First-principles data

formula, symmetry, case, method, remark, surface formation energy [J m⁻²]
Al4CoRu3 (100), "I4/mmm, No. 139", film 6.2 angstroms in thickness, PBEsol, -, 2.52
BaCrO4, I41/amd, "(110) surface, 5.6 Å film", SCAN+rVV10, doubtful: it includes the strain energy of another functional's geometry, 0.46
BiCuCa (10-10), "P-62m, No. 189", film 18.6 angstroms in thickness, vdW-DF3-opt1, doubtful: it includes the strain energy of another functional's geometry, 0.80
Mo4W2Ta (010), "Cm, No. 8", film 6.3 angstroms in thickness, HSE12s, doubtful: it includes the strain energy of another functional's geometry, 3.96